- a-InGaZnO4 cooled at a rate of 270 × 10¹² K/s, O atom (neighbours Ga at 1.82 Å (which has 4 O), Ga at 1.87 Å (5 O), In at 2.17 Å (6 O)), no defects, quench no. 2, restructured to lower energy, spectral broadening 1 eV, energy calibration based on the experimental peak position of ZnO: r²SCAN with half a core hole (remark: not checked against measurements; a learned potential made the glass) peak cross-section of the O K-edge absorption (1st of 2 peaks) 1.33 Mb, peak cross-section of the O K-edge absorption (2nd of 2 peaks) 0.54 Mb
- single gas-phase pair of neutral As and Os atoms, lowest-energy electronic solution found, vs. two non-interacting atoms: scalar-relativistic LDA (remark: not checked against measurements; lacks spin-orbit coupling, which matters here) interaction energy (1.6 Å apart) 4.953 eV, interaction energy (1.8 Å apart) -2.790 eV, interaction energy (2 Å apart) -5.153 eV
- a single Cl adatom on bare α-Al2O3(0001): transition-state theory on PBEsol with r²SCAN+rVV10's prefactor (remark: the same calculation in r2SCAN+rVV10 missed its lab check on barriers) rate per path of hopping in the easiest direction (25 °C) 4.9e-07 s⁻¹, rate per path of hopping in the easiest direction (100 °C) 0.0030 s⁻¹, rate per path of hopping in the easiest direction (250 °C) 60 s⁻¹, rate per path of hopping in the easiest direction (400 °C) 15000 s⁻¹
- H_i in a-In-Ga-Zn-O (In:Ga:Zn = 1:3:2), realization no. 3 of the 168-atom cell: HSE06 (relaxed in HSE06) + transition-state theory with r²SCAN prefactors (remark: a learned potential made the glass; the activation energy is too high, to judge by measurements) log10 of the defect's diffusivity in cm²/s (charge +1, at 100 °C) -24.5, log10 of the defect's diffusivity in cm²/s (charge +1, at 200 °C) -19.7, log10 of the defect's diffusivity in cm²/s (charge +1, at 300 °C) -16.5, log10 of the defect's diffusivity in cm²/s (charge +1, at 400 °C) -14.2